When orthorhombic RhTaZr$_2$ (space group Cmmm) is calculated with HSE06, the average DOS within approximately ±0.4 eV of the Fermi level is 0.638 states/eV per atom. When tetragonal ZnAu$_2$AlBa (space group I-4m2) is calculated with HSE06, the mean atomic volume is 23.3 Å³/atom. When monoclinic GaIn$_3$P$_3$As (space group Pm) is calculated with HSE06, the theoretical band gap E$_g$ is 1.19 eV. We ran GLLB-SC on monoclinic potassium fluoroselenite (space group P2$_1$/m) (uniaxial [100] strain of +1.6%, laterally clamped) and found that its theoretical band gap E$_g$ is 6.10 eV. We ran LDA on rhombohedral silver metavanadate (space group R-3) and found that its ΔE$_f$ is -1.88 eV/atom. When TaNb2Ga (space group P4/mmm) is calculated with PET-OMAD-S (machine-learned potential), the ΔE$_f$ is -0.18 eV/atom. We ran PBEsol on TiAgSn (space group F-43m) (on the lattice of ScAgSn) and found that its total magnetic moment per atom is 0.24 μ_B/atom. We ran r²SCAN on monoclinic WP$_4$ (space group C2/m) and found that its theoretical band gap E$_g$ is 0.00 eV.